DFT results

| Compound | Symmetry | Case | expt. | Functional | Remark | Result |
|---|---|---|---|---|---|---|
| AgSbTe2 | Fd-3m | - | AgSbTe2 (rocksalt, Fm-3m): band gap 0.01 eV | HSE06 | - | computed band gap 0.00 eV |
| Sn3Ca5 | I4/mcm, no. 140 | - | - | r2SCAN | - | magnetic moment 0.00 μB/atom |
| KF3 | Im-3, no. 204 | non-spin-polarized | - | PBE | - | formation energy -1.16 eV/atom |
| Co3F10 | P-1, no. 2 | - | - | r²SCAN+U | - | largest atomic moment 3.09 μB; magnetisation 0.07 T; lead of parallel spins over the best other order -68 meV per magnetic atom |
| InPt2Sr2 | Immm, no. 71 | - | - | r2SCAN | - | magnetic moment 0.00 μB/atom |
| GaNi6Si2 | P-62m, no. 189 | - | - | r2SCAN | - | computed band gap 0.00 eV |
| Ni3Fe3Ge2 | P-4m2, no. 115 | - | - | r2SCAN | - | shear modulus 56 GPa; Young's modulus 153 GPa |
| PbHgCa6O2 | Fm-3m, no. 225 | - | - | r2SCAN | - | volume 22.5 Å³/atom |
| Al3Co2F15 | P2/m, no. 10 | - | - | r²SCAN+U | - | magnetic moment 0.00 μB/atom |
| CuBi2AgSe4 | Imma, no. 74 | - | - | r2SCAN | - | magnetic moment 0.00 μB/atom |
| Na3AcCl6 | P21/c | - | - | HSE06 | - | magnetic moment 0.00 μB/atom |
| VCrO5 | P4/n, no. 85 | - | - | r²SCAN+U+rVV10 | - | magnetic moment 0.00 μB/atom |
| Pd3Cs2S4 | Fmmm, no. 69 | - | Pd3Cs2S4 (C2/m): density 4.93 g/cm³ (pycnometry) | r²SCAN+rVV10 | - | density 5.08 g/cm³; energy above competing phases -81 meV/atom; cohesive energy 3.92 eV/atom |
| CsNaSi2 | C2/c | - | - | r2SCAN | - | formation energy -0.12 eV/atom |
| Ni4MgEr | F-43m, no. 216 | - | - | PBE | 4f moments left out | magnetic moment 0.00 μB/atom |
| Fe5LiO8 | R-3m, no. 166 | - | - | r²SCAN+U | - | formation energy -1.77 eV/atom |
| Fe5Rh3 | Im-3m | - | - | PBE | - | density 9.25 g/cm³; energy above competing phases 13 meV/atom; cohesive energy 5.25 eV/atom; states at Fermi level 0.57 per eV per atom |
| GaMnMg | P2_1/m, no. 11 | - | - | r2SCAN | - | volume 17.2 Å³/atom |
| Nb2CCl2 | R-3m | - | - | r²SCAN+rVV10 | - | density 5.60 g/cm³; energy above competing phases 97 meV/atom; cohesive energy 5.93 eV/atom; states at Fermi level 0.32 per eV per atom |
| BiLuO3 | R3c, no. 161 | - | - | r²SCANh | - | computed least direct gap 4.48 eV; density 9.34 g/cm³ |
| TiFe2O5 | Cc, no. 9 | - | - | a study of an altermagnet's splitting in HSE06 (with r²SCAN+U's k-mesh correction) | from a coarse k-mesh | mean altermagnetic splitting in HSE06 0.059 eV |
| AuCuBaH | P3m1, no. 156 | - | - | r2SCAN | - | density 7.99 g/cm³; cohesive energy 3.32 eV/atom; states at Fermi level 0.236 per eV per atom |
| SnCs2I2Br4 | I4/mmm, no. 139 | gap: G0W0, wavelength: 450, thickness: 500 | - | an independent-particle absorption spectrum (r²SCAN+rVV10, shifted to G0W0's gap) | - | computed height of the onset of absorption above the band gap 0.47 eV; refractive index at 450 nm 2.03; birefringence at 450 nm 0.129 |
| SnNH | P213 | start: HSE06 | - | derived from G0W0 from HSE06 | - | widening of HSE06's gap by G0W0 0.41 eV |